{"compound": "zinc-blende GaP", "space_group": "F-43m", "system": "Te on P's site next to a vacancy of Ga, charge -1, spin 1/2, about Cs symmetry, nucleus: P with 4 Ga at 2.36 to 2.38 Å, 3.79 Å from the atom with the most spin, mean of 2 alike", "method": "DD-PBE0 on HSE06 geometries", "remark": "the isotropic part lacks core polarization", "isotropic ³¹P hyperfine coupling a [MHz]": 36.2, "axial ³¹P hyperfine coupling b (A∥ = a + 2b) [MHz]": 18.7}
{"compound": "zinc-blende InP", "space_group": "F-43m", "system": "N on P's site next to interstitial H, charge 0, spin 1/2, about C3v symmetry, nucleus: P with 4 In at 2.55 Å, 2.55 Å from the atom with the most spin, mean of 3 alike", "method": "DD-PBE0 on HSE06 geometries", "remark": "the isotropic part lacks core polarization", "isotropic ³¹P hyperfine coupling a [MHz]": 106, "axial ³¹P hyperfine coupling b (A∥ = a + 2b) [MHz]": 17.4}